Computed values

Calculations on the (100) face of Ca2Zn3 (Immm, orthorhombic) (8.8 Å slab) with DFT-PBEsol yield a work function of 3.2 eV.

With DFT-HSE06, we obtain for the (10-10) face of ZrNiAl-type ScRuSi (5.9 Å slab) a work function of 4.0 eV.

Calculations on the (100) surface of MnAl3 (P42/mnm) (9.3 Å film) with DFT-PBEsol yield a work function of 4.1 eV.

Calculations on a (010) film of Sc7Rh2Se2 (about 14 Å thick (on the ordered crystal's own axes)) with DFT-r2SCAN yield a work function of 3.8 eV.